First-principles data

1. ZrWC2 in P-6m2, (11-20) surface, 4.6 Å film: LDA work function 3.6 eV
2. WSeTe in R3m, nanosheet, 2 layers thick: PBE+D3(BJ) cleavage energy E_cl 0.7 J/m2
3. thorium digermanide(100) surface in Cmmm, 6.0 Å thick film: r²SCAN average nearest-neighbor distance 2.758 angstrom, film thickness (nucleus to nucleus) 4.190 angstrom, minimum distance between any two atoms 2.484 angstrom
4. In₄TeSe₂S in Pm: PBEsol+D3(BJ) orientationally averaged effective hole mass (harmonic average) 0.141 m0
5. Zr2Si in I4/mcm, Ta substituting for Zr, 25% Ta: PBEsol+SOC average DOS within approximately ±0.4 eV of the Fermi level 0.464 states/eV per atom
6. BAlN₂(100) surface in Pmn2₁, 7.1 Å thick film: PBEsol IP 5.3 eV
7. silicon(111) surface, slab thickness 9.4 Å, H-passivated: PBEsol calculated minimum direct energy gap 1.755 eV [observed: bulk Si (Fd-3m): smallest direct gap = 3.48 eV]
8. InPd₃ in Pm3̄m: PBE average DOS within approximately ±0.2 eV of the Fermi level 0.761 states/eV per atom, average v_F 3.703 10⁵ m/s
9. Cd3HgTe4 in R3m, Cl substituting for Te (site 4 of 4), 1 in 16: PBEsol a-axis lattice constant 4.607 angstrom, c-axis length 44.98 angstrom, average distance from the dopant site to its 4 nearest neighbors 2.880 angstrom, per-atom volume change ΔV/V_0 0.408 %
10. SnZrTe₄ in P3̄m1, gallium replacing tin (Ga_Sn), sublattice concentration 1/4: rev-vdW-DF2 average DOS within approximately ±0.4 eV of the Fermi level 0.451 states/eV per atom
11. AgMnPO4 in P-1, Sn substituting for P (site 1 of 2), 1 in 4: PBE calculated occupied-unoccupied gap 0.000 eV
12. AlBNP in P3m1: PBE+D3(BJ) a-axis lattice constant 3.161 angstrom, c-axis length 6.469 angstrom
13. cadmium tin phosphide(112̄0) surface in R3m, 8.5 Å thick film: PBE average nearest-neighbor distance 2.504 angstrom, film thickness (nucleus to nucleus) 7.278 angstrom, minimum distance between any two atoms 2.430 angstrom
14. InGa3As4 in P3m1: PET-OMAD-S+D3(BJ) (machine-learned potential) (remark: doubtful: the cell and its end members may not have kept one structure) ΔE_mix vs. P63mc InAs and P63mc GaAs 21.05 meV atom⁻¹
15. SnSi₂CGe₂ in P3m1: LDA (remark: without LO-TO splitting) ω_max(Γ) 741 1/cm
16. Mg₂CaSb₂(0001) surface in P3̄m1, 14.9 Å thick film: PBE (remark: doubtful: it includes the strain energy of another functional's geometry) γ_surf 0.6 J/m2
17. MgZnO2 in P3m1, (11-20) surface, 9.9 Å film: PBE electron affinity 3.7 eV
18. PtSnS₃Se in Pm: HSE06@PBE calculated minimum direct energy gap 1.407 eV
19. GaB₂As₃ in Imm2: PBE mean atomic volume 17 A^3/atom
20. Sc5AlN6 in C2/m: PBE (remark: without LO-TO splitting) ω_max(Γ) 656 1/cm
21. lead dichloride, tellurium replacing chlorine (Te_Cl) in a sheet, 4.17% Te doping: HSE06 calculated largest energy gap near the Fermi level 2.430 eV, calculated occupied-unoccupied gap 0.833 eV, net spin magnetic moment per cell 1 μB, largest local magnetic moment (spin contribution) 0.415 μB
22. HfWVC3 in P3m1, (11-20) surface, 4.7 Å film: PBE work function 4.1 eV
23. GaAlLu₂B₈ in Amm2, neutral gallium-on-lutetium antisite defect (Ga_Lu), pure-element reservoirs, 24-atom supercell: r²SCAN+SOC (remark: doubtful: it includes the strain energy of another functional's geometry) formation energy E_f 5.2 eV
24. Y2ScAlO6 in P-6m2, (11-20) surface, 3.5 Å film: LAK (remark: doubtful: it includes the strain energy of another functional's geometry) γ_surf 1.1 J/m2